First-principles data

Calculations on a Ta-for-Al substitution in wurtzite aluminum nitride [P63mc] (charge +2, no free-carrier scattering, averaged over directions) with HSE06 (partly with r2SCAN force constants) + T-matrix and Boltzmann transport (remark: the same calculation in r2SCAN missed its lab check on dopants that give free carriers; the defect's scattering is probably a little low) yield a concentration of defects at which the phonon thermal conductivity at 300 K falls by 10% of 1.5e+18 per cm³ and a concentration of defects at which the phonon thermal conductivity at 300 K falls by 50% of 3.1e+19 per cm³.
Calculations on Al on In's site in bixbyite In2O3 [Ia-3] (S6-symmetric In site, charge +2, no free-carrier scattering) with PBEsol (partly with r2SCAN force constants) + T-matrix and Boltzmann transport (remark: the same calculation in r2SCAN missed its lab check on dopants that give free carriers; the defect's scattering is probably a little low; rough, as an atom is too loosely held to be harmonic) yield a concentration of defects at which the phonon thermal conductivity at 300 K falls by 10% of 2.1e+19 per cm³ and a concentration of defects at which the phonon thermal conductivity at 300 K falls by 50% of 3.7e+20 per cm³.
Calculations on interstitial Al in C [Fd-3m] (charge +2, 1 unpaired electron, no free-carrier scattering) with HSE06 (partly with r2SCAN force constants) + T-matrix and Boltzmann transport (remark: the same calculation in r2SCAN missed its lab check on dopants that give free carriers; leaves out scattering by the defect's spin or reorientation; from a small supercell, whose images affect the defect strongly) yield a concentration of defects at which the phonon thermal conductivity at 300 K falls by 10% of 1.3e+18 per cm³ and a concentration of defects at which the phonon thermal conductivity at 300 K falls by 50% of 1.8e+19 per cm³.
Calculations on a Sb-for-Ga substitution in ZB gallium(III) arsenide (neutral) with HSE06 (partly with r2SCAN force constants) + T-matrix and Boltzmann transport (remark: the same calculation in r2SCAN missed its lab check; rough, as its electronic state depends on the k-points; the force constants are rough) yield a concentration of defects at which the phonon thermal conductivity at 300 K falls by 10% of 1.4e+18 per cm³ and a concentration of defects at which the phonon thermal conductivity at 300 K falls by 50% of 3.7e+19 per cm³.